Calculated properties

Formula, Symmetry, Method, Result
CsRb(BH4)2, R-3m, DFT (r2SCAN), per-atom electron population of the occupied H(1s) states 1.0; normalized first moment of the occupied H 1s projected density of states about the VBM -1.54 eV
Cs2LiLuCl6, Fm-3m, r2SCAN+rVV10, per-atom electron population of the occupied Cs(5p) states 6.0; normalized first moment of the occupied Cs 5p projected density of states about the VBM -5.68 eV; per-atom electron population of the occupied Lu(5d) states 1.8; per-atom electron population of the occupied Lu(4f) states 14; normalized first moment of the occupied Lu 4f projected density of states about the VBM -2.54 eV; per-atom electron population of the occupied Cl(3p) states 5.6
Fr3TlAs2, Ibam, r2SCAN+rVV10, per-atom electron population of the occupied Tl(6s) states 1.3; normalized first moment of the occupied Tl 6s projected density of states about the VBM -5.94 eV; per-atom electron population of the occupied Tl(6p) states 1.8; per-atom electron population of the occupied As(4s) states 1.7; normalized first moment of the occupied As 4s projected density of states about the VBM -9.36 eV; per-atom electron population of the occupied As(4p) states 4.2
Na2CoTe2F, P-3m1, DFT (r2SCAN), per-atom electron population of the occupied F(2p) states 5.8; centroid of the occupied F 2p PDOS (E_F = 0) -6.35 eV
NiIr2Se4, Fd-3m, DFT (r2SCAN), per-atom electron population of the occupied Ni(3d) states 8.8; centroid of the occupied Ni 3d PDOS (E_F = 0) -1.54 eV; per-atom electron population of the occupied Ir(5d) states 7.7; centroid of the occupied Ir 5d PDOS (E_F = 0) -2.91 eV; per-atom electron population of the occupied Se(4p) states 4.3; centroid of the occupied Se 4p PDOS (E_F = 0) -4.41 eV
Rb3LiMn2Cl8, P-3m1, r2SCAN+U+rVV10, per-atom electron population of the occupied Rb(4p) states 6.0; normalized first moment of the occupied Rb 4p projected density of states about the VBM -9.24 eV; per-atom electron population of the occupied Mn(3d) states 5.2; normalized first moment of the occupied Mn 3d projected density of states about the VBM -2.40 eV; per-atom electron population of the occupied Cl(3p) states 5.7; normalized first moment of the occupied Cl 3p projected density of states about the VBM -1.87 eV
ScMg3Pd2, Fd-3m, DFT (r2SCAN), per-atom electron population of the occupied Sc(3d) states 1.9; centroid of the occupied Sc 3d PDOS (E_F = 0) -2.29 eV; per-atom electron population of the occupied Pd(4d) states 9.5; centroid of the occupied Pd 4d PDOS (E_F = 0) -3.45 eV
La8Co2C, C2/m, DFT (r2SCAN), per-atom electron population of the occupied La(5d) states 2.2; centroid of the occupied La 5d PDOS (E_F = 0) -1.38 eV; per-atom electron population of the occupied La(4f) states 0.2; centroid of the occupied La 4f PDOS (E_F = 0) -1.25 eV; per-atom electron population of the occupied Co(3d) states 7.9; centroid of the occupied Co 3d PDOS (E_F = 0) -1.58 eV
C20H20Br4O8, P-1, r2SCAN+rVV10, per-atom electron population of the occupied Br(4p) states 5.1; normalized first moment of the occupied Br 4p projected density of states about the VBM -1.88 eV
La5GaSe8, I-4, r2SCAN+rVV10, per-atom electron population of the occupied Se(4p) states 4.6; normalized first moment of the occupied Se 4p projected density of states about the VBM -2.45 eV
Y2TiNi3Ge4, P-4m2, DFT (r2SCAN), per-atom electron population of the occupied Ge(4s) states 1.4; centroid of the occupied Ge 4s PDOS (E_F = 0) -9.10 eV; per-atom electron population of the occupied Ge(4p) states 3.1; centroid of the occupied Ge 4p PDOS (E_F = 0) -3.32 eV
Cu2NiAsO6, C2/c, r2SCAN+U, per-atom electron population of the occupied As(4p) states 1.2; normalized first moment of the occupied As 4p projected density of states about the VBM -5.56 eV; per-atom electron population of the occupied O(2p) states 5.0; normalized first moment of the occupied O 2p projected density of states about the VBM -3.25 eV